Calculated properties

| compound | symmetry | case | method | adsorption energy of the undissociated H2O molecule with the r²SCAN meta-GGA [eV] |
|---|---|---|---|---|
| Nb2AuC(010) surface | Cmcm, #63 | - | r²SCAN | -0.46 |
| Hf4Ag2AlN2(0001) surface | P63/mmc, #194 | - | r²SCAN | -0.32 |
| Sn6As4OS(001) surface | Cm, #8 | - | r²SCAN | -0.26 |
| AlTiN2 | P4/mmm | (001) surface | r²SCAN | -0.73 |
| Ag13Zn2(010) surface | P-1, #2 | - | r²SCAN | -0.47 |
| LiPt8Cu15(113) surface | Fmmm, #69 | - | r²SCAN | -0.62 |
| CaCoPt5Sb(112) surface | P4/mmm, #123 | - | r²SCAN | -0.81 |
| MoNi20Zn2B6 | Imm2 | (011) surface | r²SCAN | -0.63 |
| LaNiGa3 | I4mm | (112) surface | r²SCAN | -0.75 |
| Ru3Pt2(0001) surface | R-3m, #166 | - | r²SCAN | -0.26 |
| ZnTiO3(100) surface | Imma, #74 | - | r²SCAN | -1.05 |
| Nb3V9Au6C8 | P31m | (0001) surface | r²SCAN | -0.27 |
| GdNi4Al(110) surface | Cmmm, #65 | - | r²SCAN | -0.82 |
| Ti13Sn8N7(0001) surface | R3m, #160 | - | r²SCAN | -0.10 |
| TlHf2S4(101) surface | P21/m, #11 | - | r²SCAN | -0.82 |
| Zr2CSb2(0001) surface | P-3m1, #164 | - | r²SCAN | -0.12 |
| CrIr3 | P63/mmc | (0001) surface | r²SCAN | -0.71 |
| Rh2Ir3(105) surface | I4/mmm, #139 | - | r²SCAN | -0.43 |
| Ta3NbC | C2/m | (001) surface | r²SCAN | -0.87 |
| Pt4Cu2ZnAl(112) surface | P4/mmm, #123 | - | r²SCAN | -0.68 |
| NbIn4(110) surface | Im-3m, #229 | - | r²SCAN | -0.79 |
| FeNi4N(010) surface | Cmmm, #65 | - | r²SCAN | -0.19 |
| Tc2P(101) surface | Pnma, #62 | - | r²SCAN | -0.68 |
| HfNbC2(110) surface | P4/nmm, #129 | - | r²SCAN | -0.74 |